Computed values

According to rev-vdW-DF2, NiCp adsorbed on Al/Ni-terminated NiAl(110) has a shortest bond between an Ni atom of the adsorbate and an Ni atom of the surface of 2.39 Å, a closest Ni(ads)–Al(surf) contact of 2.45 Å, a r_max(Ni–C), adsorbate-internal bonds of 2.12 Å and a C–C bond length in the adsorbate of 1.43 Å.

At the rev-vdW-DF2 level, NiO(Me-amd) on Ni(111) (Me-amd: N,N'-dimethylacetamidinate) shows a shortest bond between an Ni atom of the adsorbate and an Ni atom of the surface of 2.30 Å, a closest C(ads)–Ni(surf) contact of 2.24 Å, a closest N(ads)–Ni(surf) contact of 1.94 Å, a closest O(ads)–Ni(surf) contact of 1.89 Å, a d(Ni–N) in the adsorbate of 1.84 Å and a r_max(C–N), adsorbate-internal bonds of 1.48 Å.